When CdCu$_{2}$GeSe$_{3}$Te [Cm] is calculated with PBEsol, the K$_{0}$ is 62 GPa.
When NiAuSn2 [P-3m1] is calculated with LDA, the volume per atom is 18.8 A^3/atom.
We ran PBEsol on CsIrSe$_{2}$ [R3m] (remark: doubtful) and found that its average electronic part of the relative permittivity is 10.83 and its long-wavelength refractive index n$_{∞}$ averaged over polarisation directions is 3.291.
We ran PBEsol on Mn$_{3}$Rh [Pm$\bar{3}$m] ((001)-plane biaxial strain: +2.25%, cell clamped out of plane) (remark: doubtful) and found that its avg. NN distance r$_{NN}$ is 2.540 Å, its minimum first-shell distance around Mn is 2.540 Å and its distance from manganese to the furthest atom in its first coordination sphere is 2.568 Å.
We ran PET-OMat-S (machine-learned potential) on Cd$_{3}$SSe$_{2}$TeZn [Cm] (+3% [010] uniaxial strain, lateral dimensions fixed) (remark: without LO-TO splitting) and found that its maximum zone-center phonon frequency (no LO-TO splitting) is 240 cm⁻¹.
When O$_{2}$Ti(B) (uniaxial [001] strain of +0.5%) is calculated with r2SCAN, the lowest zone-center optical phonon frequency (negative if imaginary) is 129.1 cm⁻¹, the average electronic part of the relative permittivity is 5.527 and the long-wavelength refractive index n$_{∞}$ averaged over polarisation directions is 2.351. As measured, unstrained TiO2 (anatase, I41/amd) has a refractive index of 2.554 (at 589 nm). As measured, unstrained TiO2 (rutile, P42/mnm) has an electronic permittivity of 7.37 (weighted mean over directions).
We ran PBEsol+SOC on Cr$_{2}$Rh [Fd$\bar{3}$m] and found that its DOS within ~0.2 eV of E$_{F}$ is 0.804 states/eV per atom.
We ran r2SCAN+D3(BJ) on Mo$_{2}$NbReSe$_{8}$ [Pmm2] and found that its lowest zone-center optical phonon frequency (negative if imaginary) is 27.01 cm⁻¹.
We ran rMS-RPBEl on Pb3ZnS3Te [Pm] and found that its calculated smallest valence-to-conduction band gap at the same k-point is 1.582 eV.
When Al$_{4}$CdP$_{4}$Te [R3m] (uniaxial [11$\bar{2}$0] strain of -1%) is calculated with TASK, the calculated band gap E$_{g}$ is 0.90 eV.
When Cu$_{2}$Na$_{2}$Te$_{4}$Ti [C2/m] is calculated with HSE06, the DOS within ~0.2 eV of E$_{F}$ is 0.103 states/eV per atom.
We ran r2SCAN on Ba$_{2}$BiLaO$_{6}$ [C2/m] (uniaxial [010] strain of -4.5%) and found that its volume per atom is 16.7 A^3/atom.